Simulation summary

compound, space group, system, functional, remark, result
ordered Hf0.5Zr0.5O2, Pc, "Al(Hf)-W(Hf), polar orthorhombic phase, Hf and Zr in alternate (001) planes, charge -2, spin 3/2, about C1 symmetry, nucleus: O with 2 Zr at 2.01 to 2.14 Å and 1 W at 2.07 Å, 2.07 Å from the atom with the most spin", HSE06 hybrid DFT, -, ¹⁷O isotropic hyperfine coupling constant -2.66 MHz; anisotropic ¹⁷O hyperfine coupling constant b (A∥ = a + 2b) 1.94 MHz; local spin population from Voronoi analysis 0.105 electrons; l = 0 projected spin population in the atom's PAW sphere 0.001 electrons; atomic p spin population ρ_p (PAW sphere) 0.019 electrons
bare Rh(111) surface, -, "band of the symmetric N-H stretch of NH2 bonded to two Rh (2 modes per cell) at the reacting site after the step N2H4 → NH2* + NH2* (N2H4 dissociates at its N-N bond), A_cell = 1.0 nm²", DFT (PBEsol), such values missed their lab check in r2SCAN+rVV10; the product may have lower forms, intensity-weighted average harmonic wavenumber 3311 cm^-1
solid Hf(C9H19O4Si2)2(OSiMe3)2 (C9H19O4Si2 has SMILES C[Si](C)(C)OC(=O)C=C([O-])O[Si](C)(C)C), -, "molecular crystal, sp. gr. C2/c, Z(primitive) = 2, assumed isotypic with the Zr analogue", PBE0-D4//rev-vdW-DF2, the same calculation in rev-vdW-DF2 missed its lab check on differences between like compounds, sublimation energy excluding zero-point and thermal contributions 152.3 kJ/mol; subl. enthalpy (298 K) 147.8 kJ/mol; dispersion component (D4) of the static energy of sublimation 181.7 kJ/mol
"gallium zinc oxide (amorphous, 2 Ga per 1 Zn)", -, "O atom (bonded to 2 Ga and 1 Zn; 3.77 Å from the defect) at an O vacancy (charge 0; the missing O was bonded to 2 Ga and 1 Zn; nearest metals Ga at 1.5 Å, Ga at 1.6 Å, Zn at 2.4 Å, Zn at 3.1 Å and Ga at 3.2 Å)", r2SCAN meta-GGA, not checked against measurements; a learned potential made the glass; with the core hole its sign may differ, O 1s BE shift (initial state only) vs. mean O BE of the defect-free film 0.53 eV; initial-state O 1s core-level shift (CLS) from the same atom's binding energy in the pristine structure 0.22 eV